Within G0W0@ωB97X-D3(BJ)//ωB97X-D3(BJ), gaseous GaMe2(OiPr) (name: isopropoxodimethylgallium) (remark: not checked against measurements) is found to have a binding energy of the occupied level numbered 14 from the HOMO, degenerate sets counted once of 22.1 eV, a binding energy of the occupied level numbered 15 from the HOMO, degenerate sets counted once of 22.2 eV, a binding energy of the occupied level numbered 16 from the HOMO, degenerate sets counted once of 24.0 eV, a binding energy of the occupied level numbered 17 from the HOMO, degenerate sets counted once of 25.6 eV, a binding energy of the occupied level numbered 18 from the HOMO, degenerate sets counted once of 25.7 eV and a binding energy of the occupied level numbered 19 from the HOMO, degenerate sets counted once of 29.8 eV.
An N atom (bonded to 2 C and Hf, and to Cu of the surface; one of 2 alike) of intact adsorbed Hf(NEtMe)4 on bare (111)-oriented copper surface (adsorbed at a surface density of 0.67 × 10¹⁴ per cm²) was studied in RPBE ΔSCF on r2SCAN+rVV10 geometries (remark: not checked against measurements), where its core-level N 1s binding-energy shift (relative to N bonded to 2 C and Hf in gaseous Hf(NEtMe)4, after adding the adsorbate-free surface's work function) equals 0.06 eV.
Within GGA-PBEsol, the band of the N-C stretch of CH2 bonded to C and N (mixed with the C-C stretch of CH3 bonded to C; rock of CH3 bonded to C; 2 modes per cell) at the reacting site after the step O-H* + Hf(NEtMe)4 → O-Hf(NEtMe)3* + HNEtMe on Ge(100)-(2×1), with one OH and one H on each dimer, and every OH on the same side of the row (1.3 nm² cell) (remark: not checked against measurements; the product may have lower forms; rough, from few k-points) is found to have an integrated IR absorption intensity per cell, summed over both in-plane polarisations of 160 km/mol.
Within HSE06 on r2SCAN geometries, MgZnO2 (Pmc21) with 3.12% of the O sites occupied by F (1.3×10²¹ cm⁻³) (ordered alloy, periodic array of neutral dopants, site beside 2 Mg and 2 Zn, at the undoped r2SCAN lattice, site symmetry m, no spin-orbit coupling) (remark: not checked against measurements; another form is close in energy, and other methods may prefer it) is found to have an ε_F − ε_c for rigid undoped-host bands at matched electron concentration of 1.103 eV and a N(E_F) of the undoped host with rigid bands filled to the same electron concentration of 2.2e+21 per eV per cm³.